First-principles data

compound  space group  theory  electron mean free path λ at room temperature (r2SCAN) [nm]
NaRe2O6  Fm-3m  phonons alone in r2SCAN, at 300 K  22.1
cesium rhodium phosphide CsRh2P2  I4/mmm  phonons alone in r2SCAN, at 300 K  13.6